Simulation summary

Formula & System & Method & Remark & Quadrupole coupling C_Q of ⁷¹Ga [MHz] \\
\hline
melt-quenched amorphous InGaZnO$_4$ (quench rate 270 K/ps) & Ga atom (bonded to 4 O at 1.80 to 1.87 Å), defect-free, melt-quenched sample 4 & HSE06 on r2SCAN geometries & such values missed their lab check; a learned potential made the glass & -12.1 \\